Within DFT-PBEsol, Au₂AgZn (P4/mmm) is found to have an orientation-averaged ρλ product of 8.814 10⁻¹⁶ Ω m², a bulk resistivity × MFP, basal plane of 8.154 10⁻¹⁶ Ω m², a ρ × λ parallel to the c axis of 10.52 10⁻¹⁶ Ω m², an isotropic Poisson ratio (VRH) of 0.418, a longitudinal wave velocity of the polycrystalline aggregate of 3.469 km s⁻¹ and an aggregate shear-wave velocity V_S of 1.302 km s⁻¹.

MoAlN₂ (P3m1) was studied in DFT-PBEsol, where its orientation-averaged ρλ product equals 10.66 10⁻¹⁶ Ω m², its bulk resistivity × MFP, basal plane equals 11.92 10⁻¹⁶ Ω m², its ρ × λ parallel to the c axis equals 8.789 10⁻¹⁶ Ω m², its isotropic Poisson ratio (VRH) equals 0.345, its longitudinal wave velocity of the polycrystalline aggregate equals 7.627 km s⁻¹ and its aggregate shear-wave velocity V_S equals 3.713 km s⁻¹.